{"compound": "HgGaCl4", "space_group": "P-1", "system": "+1.2% [100] uniaxial strain", "method": "rev-vdW-DF2", "E_strained − E_unstrained [meV per atom]": 0.082, "axial stress under uniaxial loading (tensile positive) [GPa]": 0.202}
{"compound": "Ca2AuO2Cl", "space_group": "R-3m", "system": "biaxially strained by +2% in the (0001) plane", "method": "HSE06+BSE", "lowest direct exciton binding energy [eV]": 0.748, "excitation energy of the lowest-lying bright excitonic state [eV]": 3.411, "refractive index n at 589 nm with electron-hole interaction": 2.175}